Simulation summary

K2CdThTe4 in P2/m, #10
functional: PET-MAD-S 1.6 (machine-learned potential)
bulk elastic modulus: 27 GPa